Calculated properties

BaSrRhGe [R3m]
functional: LAK
near-Fermi-level density of states (DOS, window half-width ≈ 0.2 eV): 0.883 states/eV per atom
average vF: 2.804 10⁵ m/s

Ti6NbAl5 [P2/m], at p = 16 GPa
functional: BLYP
near-Fermi-level density of states (DOS, window half-width ≈ 0.4 eV): 0.762 states/eV per atom

NaYIn2Cl6 [R3]
functional: HSE06 hybrid DFT
cell volume per atom: 30.5 Å^3/atom

TaPtTe5 [Cmcm], (010) in-plane biaxial strain of +1.5%
functional: r²SCAN+D3(BJ)
cell volume per atom: 28.5 Å^3/atom